single Cu adatom at a B-type step on Cu(111) with 50% Al in the edge row, at every other site; r2SCAN+rVV10 (remark: the added element's arrangement is assumed); distance to the nearest Cu atom (at the step's foot) 2.37 Å; Bader charge (at the step's foot) -0.22 e; magnitude of its Hirshfeld spin moment (at the step's foot) 0.00 μB